## Au18Ba3Rb2 in R-3m
r²SCAN+rVV10 results
density: 12.69 g/cm³
energy above competing phases: 36 meV/atom
cohesive energy: 3.74 eV/atom
states at Fermi level: 0.28 per eV per atom

## Zr2Zn2Bi2Ba3Na2O7 in I4/mmm
DFT-r2SCAN results
density: 6.33 g/cm³
energy above competing phases: 36 meV/atom
cohesive energy: 4.99 eV/atom

## MnBi10Te7 in C2/m
r²SCAN+rVV10 results
density: 8.28 g/cm³
energy above competing phases: 24 meV/atom
cohesive energy: 2.78 eV/atom
states at Fermi level: 0.02 per eV per atom

## Ga4Si7P12Te4 in P-43n
r²SCAN+rVV10 results
density: 4.43 g/cm³
cohesive energy: 3.65 eV/atom

## Sn7Ti3ScSbO16 in C2/m
DFT-r2SCAN results
density: 5.31 g/cm³
cohesive energy: 5.40 eV/atom

## Cu2Ta4O11 in P21/c
DFT-r2SCAN results
density: 8.19 g/cm³
energy above competing phases: 32 meV/atom
cohesive energy: 6.77 eV/atom

## Li4Mg2Bi2Se in P-3m1
r²SCAN+rVV10 results
density: 4.53 g/cm³
energy above competing phases: 36 meV/atom
cohesive energy: 2.78 eV/atom

## ScCuSi in Pnma
DFT-r2SCAN results
density: 4.87 g/cm³
energy above competing phases: -42 meV/atom
cohesive energy: 4.89 eV/atom
states at Fermi level: 0.30 per eV per atom
lab value: density = 4.81 g/cm³ (TiNiSi type, X-ray density, X-ray diffraction)

## Nb6Sc5CoO24 in P-1
DFT-r2SCAN results
density: 4.91 g/cm³
cohesive energy: 6.81 eV/atom

## strontium tetrafluoroberyllate (SrBeF4) in I4_1/amd
DFT-r2SCAN results
density: 3.48 g/cm³
energy above competing phases: 28 meV/atom
cohesive energy: 5.42 eV/atom

## PdMg2O4 in P4_122
r²SCAN+rVV10 results
density: 4.81 g/cm³
energy above competing phases: -12 meV/atom
cohesive energy: 4.78 eV/atom

## InBe2HgCuTe5 in P1
DFT-r2SCAN results
density: 6.18 g/cm³
energy above competing phases: 25 meV/atom
cohesive energy: 2.92 eV/atom

## PbRbCsS3 in P-1
DFT-r2SCAN results
density: 4.00 g/cm³
energy above competing phases: 52 meV/atom
cohesive energy: 3.11 eV/atom

## Ga3ZnCdAs3Se2 in C2
r²SCAN+rVV10 results
density: 5.43 g/cm³
cohesive energy: 3.22 eV/atom

## Cu2CsS2 in I4/mmm
DFT-r2SCAN results
density: 4.99 g/cm³
energy above competing phases: -9 meV/atom
cohesive energy: 3.58 eV/atom
states at Fermi level: 0.61 per eV per atom

## WMo2C3 in P63/mmc
DFT-r2SCAN results
density: 10.79 g/cm³
energy above competing phases: 188 meV/atom
cohesive energy: 6.99 eV/atom
states at Fermi level: 0.30 per eV per atom

## Cu7Ge2 in P2_1/m
DFT-r2SCAN results
density: 8.90 g/cm³
energy above competing phases: 8 meV/atom
cohesive energy: 3.88 eV/atom
states at Fermi level: 0.28 per eV per atom

## Co24CsGe26 in P-62m
DFT-r2SCAN results
density: 7.49 g/cm³
energy above competing phases: 46 meV/atom
cohesive energy: 4.28 eV/atom
states at Fermi level: 0.34 per eV per atom

## YThSi2 in C2/c
DFT-r2SCAN results
density: 6.75 g/cm³
energy above competing phases: 38 meV/atom
cohesive energy: 5.62 eV/atom
states at Fermi level: 0.63 per eV per atom

## BiTcO5 in P-1
r²SCAN+rVV10 results
density: 5.76 g/cm³
energy above competing phases: -28 meV/atom
cohesive energy: 4.82 eV/atom

## KPb4As3O12 in P6_3
r²SCAN+rVV10 results
density: 6.64 g/cm³
energy above competing phases: -12 meV/atom
cohesive energy: 4.41 eV/atom

## Al3VZr2 in Cmcm
DFT-r2SCAN results
density: 4.86 g/cm³
energy above competing phases: -25 meV/atom
cohesive energy: 5.00 eV/atom
states at Fermi level: 0.15 per eV per atom

## Pt2Y4BrCl in P4/mmm
DFT-PBEsol results
density: 7.90 g/cm³
energy above competing phases: 265 meV/atom
states at Fermi level: 0.76 per eV per atom

## LuRh2Cd2 in I4/mmm
DFT-r2SCAN results
density: 11.17 g/cm³
energy above competing phases: 67 meV/atom
cohesive energy: 3.97 eV/atom
states at Fermi level: 0.33 per eV per atom

## Al8ZnHf2Mg in Pmmm
DFT-r2SCAN results
density: 5.47 g/cm³
energy above competing phases: 51 meV/atom
cohesive energy: 3.98 eV/atom
states at Fermi level: 0.36 per eV per atom

## Zr5Ge3O16 in C2
DFT-r2SCAN results
density: 5.97 g/cm³
energy above competing phases: 20 meV/atom
cohesive energy: 6.58 eV/atom

## Al14Ca13 in C2/m
DFT-r2SCAN results
density: 2.14 g/cm³
energy above competing phases: 2 meV/atom
cohesive energy: 3.16 eV/atom
states at Fermi level: 0.50 per eV per atom

## Be2B7N7Te2 in P3
DFT-r2SCAN results
density: 3.24 g/cm³
energy above competing phases: 30 meV/atom
cohesive energy: 6.09 eV/atom

## RuAu5Sb5BrF36 in P-1
r²SCAN+rVV10 results
density: 5.68 g/cm³
cohesive energy: 3.43 eV/atom

## Sr4Ag7S8 in P3m1
DFT-r2SCAN results
density: 5.14 g/cm³
energy above competing phases: 43 meV/atom
cohesive energy: 3.74 eV/atom
states at Fermi level: 0.39 per eV per atom

## La6SiTe5 in P-3m1
r²SCAN+D4 results
density: 6.20 g/cm³
energy above competing phases: 39 meV/atom
states at Fermi level: 0.53 per eV per atom

## Al3Fe5 in Cmmm
DFT-r2SCAN results
density: 5.96 g/cm³
energy above competing phases: 49 meV/atom
cohesive energy: 4.45 eV/atom
states at Fermi level: 0.54 per eV per atom